DFT results

formula & space group & theory & result \\
\hline
ZnVAs2O7 & P21/c & r2SCAN+U & EFG tensor eigenvalue Vzz for Zn 5.32 ×10²¹ V/m²; η of the EFG at Zn 0.15; unsigned quadrupole coupling constant (QCC) of Zn 15.7 MHz; Zn NQR frequency ν_NQR (highest line) 4.68 MHz; EFG tensor eigenvalue Vzz for V 3.43 ×10²¹ V/m²; η of the EFG at V 0.78 \\
Ta4Cr & I4/m & DFT-r2SCAN & EFG tensor eigenvalue Vzz for Ta -1.15 ×10²¹ V/m²; η of the EFG at Ta 0.27; unsigned quadrupole coupling constant (QCC) of Ta 88.1 MHz; Ta NQR frequency ν_NQR (highest line) 18.7 MHz; EFG tensor eigenvalue Vzz for Cr -1.02 ×10²¹ V/m²; η of the EFG at Cr 0.00 \\
MgPd3Sb & #10 & DFT-r2SCAN & EFG tensor eigenvalue Vzz for Mg 0.76 ×10²¹ V/m²; η of the EFG at Mg 0.00; unsigned quadrupole coupling constant (QCC) of Mg 3.65 MHz; Mg NQR frequency ν_NQR (highest line) 1.09 MHz; EFG tensor eigenvalue Vzz for Sb 13.8 ×10²¹ V/m²; η of the EFG at Sb 0.75 \\
CrMnAlC & P-3m1 & DFT-r2SCAN & EFG tensor eigenvalue Vzz for Cr -1.38 ×10²¹ V/m²; η of the EFG at Cr 0.00; unsigned quadrupole coupling constant (QCC) of Cr 5.01 MHz; Cr NQR frequency ν_NQR (highest line) 2.50 MHz; EFG tensor eigenvalue Vzz for Mn 0.74 ×10²¹ V/m²; η of the EFG at Mn 0.00 \\
MgZn2-type Li2Ca & - & DFT-r2SCAN & EFG tensor eigenvalue Vzz for Ca 0.08 ×10²¹ V/m²; η of the EFG at Ca 0.00; unsigned quadrupole coupling constant (QCC) of Ca 0.076 MHz; Ca NQR frequency ν_NQR (highest line) 0.016 MHz \\
Ba2TeF2 & #139 & r2SCAN+rVV10 & EFG tensor eigenvalue Vzz for F 0.32 ×10²¹ V/m²; η of the EFG at F 0.00 \\
BiN3S4Cl4 & #2 & r2SCAN+rVV10 & EFG tensor eigenvalue Vzz for Bi -19.1 ×10²¹ V/m²; η of the EFG at Bi 0.31; unsigned quadrupole coupling constant (QCC) of Bi 195 MHz; Bi NQR frequency ν_NQR (highest line) 32.2 MHz \\
PdCu6Ga & #187 & DFT-r2SCAN & EFG tensor eigenvalue Vzz for Ga 0.37 ×10²¹ V/m²; η of the EFG at Ga 0.00; unsigned quadrupole coupling constant (QCC) of Ga 1.52 MHz; Ga NQR frequency ν_NQR (highest line) 0.759 MHz \\